Calculated properties

AlRu3 [No. 71] by WC → density of states N(E) averaged over approximately EF ± 0.2 eV 0.923 states/eV per atom, mean magnitude of the group velocity on the Fermi surface 3.201 10⁵ m/s
MgZnTe2 [P-4m2] by PET-OMAD-S (machine-learned potential) → Voigt–Reuss–Hill shear modulus 16.04 GPa, VRH-averaged elastic modulus E 42.59 GPa, highest Γ-point phonon frequency of the simulation cell 270.0 1/cm, ΔH_mix relative to ZnTe (F-43m) and MgTe (F-43m) 17.35 meV per atom, Poisson's ratio (Hill) 0.328, polycrystalline P-wave velocity 3.656 km/s
Al2PAs [P3m1] by r2SCAN meta-GGA → mh* (harmonic average over directions) 0.362 mₑ
HfNbSi2 [No. 166] by DFT (PBE) → lowest ω_opt(Γ) (< 0 if imaginary) 133.8 1/cm
CaCuO2 [No. 123], under biaxial strain of +2% in the (100) plane by r2SCAN meta-GGA → density of states N(E) averaged over approximately EF ± 0.2 eV 0.173 states/eV per atom, mean magnitude of the group velocity on the Fermi surface 6.804 10⁵ m/s, direction-averaged Drude plasma frequency 4.299 eV, ρ0λ averaged over transport directions 18.88 10⁻¹⁶ Ω m², energy relative to the unstrained structure 6.466 meV per atom, direction-averaged in-plane stress σip (positive for tension) 4.245 GPa
L12 PbPt3 [No. 221] by PET-OMAD-S (machine-learned potential) (remark: without LO-TO splitting) → highest-frequency Γ mode without LO–TO splitting 155 1/cm
HfOs [No. 221] by DFT (PBEsol) → B0 239 GPa
AuMgSn [No. 186] by SevenNet-0 (machine-learned potential) → B0 55 GPa